compound	symmetry	theory	remark	E<sub>f</sub> [eV/atom]
SmSF	P4/nmm, No. 129	r²SCAN	doubtful: it includes the strain energy of another functional's geometry	-3.13